| Formula | Symmetry | Case | Theory | Result |
|---|---|---|---|---|
| Ti3AlB4 | Pmmm, #47 | - | PBEsol | wavenumber of the lowest-lying optical phonon at the Brillouin zone centre (negative if imaginary) 215.7 cm^-1; λ_e-ph 0.268; mean free path l_e of conduction electrons at room temperature 8.678 nm |
| Pt5IrSi3 | Amm2 | - | PET-OMat-S (machine-learned potential) | wavenumber of the lowest-lying optical phonon at the Brillouin zone centre (negative if imaginary) 43.52 cm^-1 |
| Cd4SnSSe4 | R3m | - | PET-MAD-S 1.6 (machine-learned potential) | wavenumber of the lowest-lying optical phonon at the Brillouin zone centre (negative if imaginary) 38.24 cm^-1 |
| Zr2AgGa | Fm-3m, #225 | - | PBEsol | wavenumber of the lowest-lying optical phonon at the Brillouin zone centre (negative if imaginary) 109.8 cm^-1 |
| RbPBr6 | C2/m, #12 | +3% biaxial strain in the (001) plane | PBEsol | wavenumber of the lowest-lying optical phonon at the Brillouin zone centre (negative if imaginary) 23.08 cm^-1 |
| Cs3TaO8 | I-42m, #121 | - | PET-OMAD-S (machine-learned potential) | wavenumber of the lowest-lying optical phonon at the Brillouin zone centre (negative if imaginary) 29.76 cm^-1 |
| Zn2SiO4 | I-42m, #121 | at 12 GPa | PBEsol | wavenumber of the lowest-lying optical phonon at the Brillouin zone centre (negative if imaginary) 143.4 cm^-1; orientation-averaged phonon thermal conductivity at room temperature 9.875 W/(m·K); lattice contribution to the thermal conductivity normal to the c axis at room temperature 8.029 W/(m·K); average κ_L at room temperature (isotopically pure) 10.09 W/(m·K) |
| CdCuOS | P4/nmm, #129 | +1.5% biaxial strain in the (100) plane, other dimensions held | SevenNet-0 (machine-learned potential) | wavenumber of the lowest-lying optical phonon at the Brillouin zone centre (negative if imaginary) 37.49 cm^-1 |